DFT results

boron monoarsenide in F-43m (biaxial tension, εxx = εyy, σzz = 0, z ⊥ (110)) was studied in DFT-r2SCAN, where its distance between the B-As neighbours that the load stretches most (at 0% biaxial strain) equals 2.072 Å, its distance between the B-As neighbours that the load stretches most (at 0.8% biaxial strain) equals 2.087 Å, its distance between the B-As neighbours that the load stretches most (at 2% biaxial strain) equals 2.109 Å, its distance between the B-As neighbours that the load stretches most (at 4% biaxial strain) equals 2.148 Å, its distance between the B-As neighbours that the load stretches most (at 6% biaxial strain) equals 2.190 Å and its distance between the B-As neighbours that the load stretches most (at 8% biaxial strain) equals 2.233 Å.